Computed values

CaSrSTe in #160, uniaxial strain ∥ [0001]: +1% | PBE | volume 30 Å³ per atom
MoSeTe in #187, +1% (0001) biaxial strain | PBE+D3(BJ) | volume 22 Å³ per atom